Computed values

S substituting for Se (S(Se)) in HgGa4As4Se (R3m) (1-in-4 replacement) was studied in r²SCAN (remark: doubtful), where its ΔE_sub equals -0.2 eV.
The neutral Mg vacancy (V(Mg)) (site 1 of 3) in Mg3Cd3S4Te2 (Pm) (vs. pure elements, 24 atoms/cell) was studied in SevenNet-l3i5 (machine-learned potential), where its ΔEf equals 3.6 eV.